We ran DFT (r2SCAN) on the Ce-Rh-Sn compound CeRh2Sn2 (P4/nmm, no. 129) and found that its largest magnetic moment from the spin density integrated over an atomic sphere is 1.01 μB.
We ran DFT (r2SCAN) on Ba5MnN5 (C2/m) and found that its largest magnetic moment from the spin density integrated over an atomic sphere is 0.74 μB.
When the Cr-Fe-Al compound CrFe4Al3 (P4/mmm, no. 123) is calculated with DFT (r2SCAN), the largest magnetic moment from the spin density integrated over an atomic sphere is 2.46 μB.
When the Y-Fe-Co compound Y2FeCo (R3m, no. 160) is calculated with r²SCAN+rVV10, the largest magnetic moment from the spin density integrated over an atomic sphere is 1.88 μB.
When RbK2PbF8 (rubidium potassium lead fluoride) (P2/m, no. 10) is calculated with DFT (r2SCAN), the largest magnetic moment from the spin density integrated over an atomic sphere is 0.48 μB.
We ran DFT (r2SCAN) on Sr4Ir6O19 (I23) and found that its largest magnetic moment from the spin density integrated over an atomic sphere is 0.51 μB.
When Hf6CrGa2 (P-62m) is calculated with DFT (r2SCAN), the largest magnetic moment from the spin density integrated over an atomic sphere is 2.41 μB.
When CsRbHgF6 (cesium rubidium mercury fluoride) (P3m1, no. 156) is calculated with DFT (r2SCAN), the largest magnetic moment from the spin density integrated over an atomic sphere is 0.57 μB.
We ran r²SCAN+rVV10 on Nb2WSe4S2 (R3m) and found that its largest magnetic moment from the spin density integrated over an atomic sphere is 0.49 μB.
When LiMnP2O7 (C2) is calculated with r²SCAN+U, the largest magnetic moment from the spin density integrated over an atomic sphere is 3.33 μB.
We ran r²SCAN+rVV10 on Cs2OsOCl5 (I4mm, no. 107) and found that its largest magnetic moment from the spin density integrated over an atomic sphere is 1.00 μB.
We ran r²SCAN+U+rVV10 on K2SrMnCl6 (P21/c) and found that its largest magnetic moment from the spin density integrated over an atomic sphere is 4.50 μB, its avg. spin splitting (VBM − 1 eV to VBM) is 0.022 eV, its avg. spin splitting (CBM to CBM + 1 eV) is 0.011 eV and its energy of the lowest competing magnetic order relative to the lowest altermagnetic order is -0.2 meV per magnetic atom.
We ran r²SCAN+U+rVV10 on Cs3MoBr6 (P21/c) and found that its largest magnetic moment from the spin density integrated over an atomic sphere is 2.32 μB, its avg. spin splitting (VBM − 1 eV to VBM) is 0.008 eV, its avg. spin splitting (CBM to CBM + 1 eV) is 0.014 eV and its energy of the lowest competing magnetic order relative to the lowest altermagnetic order is 0.1 meV per magnetic atom.
When the Mn-Co-Ir compound MnCoIr2 (I-4m2, no. 119) is calculated with DFT (r2SCAN), the largest magnetic moment from the spin density integrated over an atomic sphere is 3.43 μB.
We ran DFT (r2SCAN) on the Mn-Cu-Sn compound MnCu6Sn (Amm2, no. 38) and found that its largest magnetic moment from the spin density integrated over an atomic sphere is 4.03 μB.
We ran DFT (r2SCAN) on Cr4Mn2Ga3C3 (chromium manganese gallium carbide) (C2/c, no. 15) and found that its largest magnetic moment from the spin density integrated over an atomic sphere is 2.71 μB and its energy of the lowest competing magnetic order relative to the lowest altermagnetic order is -59 meV per magnetic atom.
We ran r²SCAN+U on CaLaMo2O6 (Pm) and found that its largest magnetic moment from the spin density integrated over an atomic sphere is 1.65 μB and its energy of the lowest competing magnetic order relative to the lowest altermagnetic order is -3.6 meV per magnetic atom.
We ran r²SCAN+U on ZnNiF5 (zinc nickel fluoride) (C2/c, no. 15) and found that its largest magnetic moment from the spin density integrated over an atomic sphere is 0.97 μB and its energy of the lowest competing magnetic order relative to the lowest altermagnetic order is -2.0 meV per magnetic atom.
When RbCrP2Se7 (C2, no. 5) is calculated with r²SCAN+rVV10, the largest magnetic moment from the spin density integrated over an atomic sphere is 2.85 μB.
When melilite-type Gd2Be2GeO7 is calculated with DFT (r2SCAN), the largest magnetic moment from the spin density integrated over an atomic sphere is 6.87 μB, the avg. spin splitting (VBM − 1 eV to VBM) is 0.009 eV, the avg. spin splitting (CBM to CBM + 1 eV) is 0.002 eV and the energy of the lowest competing magnetic order relative to the lowest altermagnetic order is 0.0 meV per magnetic atom.
We ran DFT (r2SCAN) on Cr4ZnC2As (P-6m2, no. 187) and found that its largest magnetic moment from the spin density integrated over an atomic sphere is 2.03 μB and its energy of the lowest competing magnetic order relative to the lowest altermagnetic order is -28 meV per magnetic atom.
When CaCr6S8 (calcium chromium sulfide) (R-3, no. 148) is calculated with DFT (r2SCAN), the largest magnetic moment from the spin density integrated over an atomic sphere is 2.85 μB.
We ran r²SCAN+U on Ba2SrCo2O6 (barium strontium cobalt oxide) (R-3m, no. 166) and found that its largest magnetic moment from the spin density integrated over an atomic sphere is 2.70 μB.
We ran DFT (r2SCAN) on the Sc-Zr-Ti-Bi compound ScZrTi2Bi2 (I4mm, no. 107) and found that its largest magnetic moment from the spin density integrated over an atomic sphere is 0.87 μB and its energy of the lowest competing magnetic order relative to the lowest altermagnetic order is -70 meV per magnetic atom.
When Sc2FePdC (scandium iron palladium carbide) (P4/mmm, no. 123) is calculated with DFT (r2SCAN), the largest magnetic moment from the spin density integrated over an atomic sphere is 1.90 μB.
We ran DFT (r2SCAN) on the Eu-Zn compound EuZn (Pm-3m, no. 221) and found that its largest magnetic moment from the spin density integrated over an atomic sphere is 6.90 μB.
We ran r²SCAN+U+rVV10 on HgCrSbCl6 (P312) and found that its largest magnetic moment from the spin density integrated over an atomic sphere is 2.74 μB.
We ran DFT (r2SCAN) on NbCr2P (niobium chromium phosphide) (Cmcm, no. 63) and found that its largest magnetic moment from the spin density integrated over an atomic sphere is 2.26 μB and its energy of the lowest competing magnetic order relative to the lowest altermagnetic order is -150 meV per magnetic atom.
We ran r²SCAN+U+rVV10 on KTlFeBr5 (C2/c) and found that its largest magnetic moment from the spin density integrated over an atomic sphere is 3.87 μB.
When CuAu2F6 (C2/c) is calculated with DFT (r2SCAN), the largest magnetic moment from the spin density integrated over an atomic sphere is 0.77 μB.
When MoF3 (molybdenum fluoride) (R-3c, no. 167) is calculated with r²SCAN+U, the largest magnetic moment from the spin density integrated over an atomic sphere is 1.75 μB, the avg. spin splitting (VBM − 1 eV to VBM) is 0.008 eV, the avg. spin splitting (CBM to CBM + 1 eV) is 0.014 eV and the energy of the lowest competing magnetic order relative to the lowest altermagnetic order is 3.4 meV per magnetic atom. Measurements on it find an ordered moment of 3 μB (distorted ReO3 type, for Mo).
We ran DFT (r2SCAN) on the Cr-Ni-Ir compound Cr2Ni6Ir (Fmmm, no. 69) and found that its largest magnetic moment from the spin density integrated over an atomic sphere is 2.46 μB.